DFT results

Formula	Space group	Method	Remark	E_form [eV/atom]
monoclinic In₂GaP₂As	Cm	PBEsol+D3(BJ)	doubtful: it includes the strain energy of another functional's geometry	-0.19